DFT results

* Fd-3m Si_(1−x)Mn_x with x = 0.781% (3.9×10²⁰ substitutional Mn atoms per cm³), regularly spaced neutral dopants, constrained to the pristine r2SCAN cell, no SO coupling: r²SCAN (remark: not checked against measurements) EC(doped) − EC(undoped) with the host cores aligned 0.026 eV, Bloch character retained by the conduction band edge 94 %, atom-projected weight of Mn at the conduction band edge EC 5.5 %, exchange splitting of the conduction band minimum (minority minus majority spin) -0.046 eV
* Zn-doped 4H-SiC (P6₃mc, 3.0×10²¹ cm⁻³, 6.25% of Si sites substituted), neutral impurity under periodic boundary conditions, hexagonal-layer site surrounded by 4 C, site-symmetry group 3m, cell held at the undoped r2SCAN lattice, without spin-orbit coupling: LAK on r2SCAN geometries (remark: not checked against measurements; another form is close in energy, and other methods may prefer it; its carriers are neither clearly free nor bound) EC(doped) − EC(undoped) with the host cores aligned 0.268 eV, Bloch character retained by the conduction band edge 93 %, atom-projected weight of Zn at the conduction band edge EC 2.5 %, exchange splitting of the conduction band minimum (minority minus majority spin) 0.010 eV
* InAlP₂ (P-4m2) with 3.12% of the P sites occupied by Ge (6.8×10²⁰ cm⁻³), neutral dopants arranged periodically in an ordered alloy, fixed undoped r2SCAN cell, without spin-orbit interaction: r²SCAN (remark: not checked against measurements) EC(doped) − EC(undoped) with the host cores aligned 0.022 eV, Bloch character retained by the conduction band edge 99 %, atom-projected weight of Ge at the conduction band edge EC 0.9 %, exchange splitting of the conduction band minimum (minority minus majority spin) 0.011 eV
* HfS₂ (P-3m1) with 1.04% of the S sites occupied by As (3.1×10²⁰ cm⁻³), neutral dopants periodically arranged in the layered bulk, cell fixed to the undoped r2SCAN+rVV10 one, spin-orbit interaction omitted: LAK on r2SCAN+rVV10 geometries (remark: not checked against measurements) EC(doped) − EC(undoped) with the host cores aligned 0.007 eV, Bloch character retained by the conduction band edge 99 %, atom-projected weight of As at the conduction band edge EC 0.1 %, exchange splitting of the conduction band minimum (minority minus majority spin) 0.004 eV
* titanium-doped 2H-WS₂ (P63/mmc) at a doping level of 7.7×10²⁰ atoms/cm³ (4.17% W-site substitution), neutral dopants periodically arranged in the layered bulk, cell fixed to the undoped r2SCAN+rVV10 one, spin-orbit interaction omitted: HSE06 on r2SCAN+rVV10 geometries (remark: not checked against measurements) EC(doped) − EC(undoped) with the host cores aligned 0.064 eV, Bloch character retained by the conduction band edge 97 %, atom-projected weight of Ti at the conduction band edge EC 0.8 %
* F-43m 3C-SiC with 1.56% Zn occupancy of the Si site (7.6×10²⁰ cm⁻³), regularly spaced neutral dopants, constrained to the pristine r2SCAN cell, no SO coupling: LAK on r2SCAN geometries (remark: not checked against measurements) EC(doped) − EC(undoped) with the host cores aligned 0.070 eV, Bloch character retained by the conduction band edge 98 %, atom-projected weight of Zn at the conduction band edge EC 1.1 %, exchange splitting of the conduction band minimum (minority minus majority spin) 0.001 eV
* thallium-doped diamond (Fd-3m, 1.56% of C sites substituted, 2.8×10²¹ cm⁻³), regularly spaced neutral dopants, constrained to the pristine r2SCAN cell, no SO coupling: TASK on r2SCAN geometries (remark: not checked against measurements) EC(doped) − EC(undoped) with the host cores aligned 0.041 eV, Bloch character retained by the conduction band edge 86 %, atom-projected weight of Tl at the conduction band edge EC 2.9 %, exchange splitting of the conduction band minimum (minority minus majority spin) 0.024 eV